Calculated properties

[DFT-PBEsol] Na2ZnHfO4 [C2/m], (010) surface, 6.3 Å film: ionization energy = 4.96 eV
[DFT-PBE] marcasite-type ruthenium diantimonide, (010) face, film thickness 6.7 Å: vacuum work function = 4.66 eV
[DFT-PBE] orthorhombic GeSi2N4 [Imma], neutral Si vacancy (VSi) (6-fold site), 28-atom host supercell, chemical potentials taken from the elemental phases (remark: doubtful: it includes the strain energy of another functional's geometry): formation energy E_f = 8.57 eV
[r2SCAN+rVV10] In [Im-3m], (111) surface, 14.3 Å film (remark: doubtful: it includes the strain energy of another functional's geometry): surface energy σ = 0.48 J/m^2; vs experiment: In (I4/mmm): mean surface energy 0.63 J/m² (generally measured just below the melting point)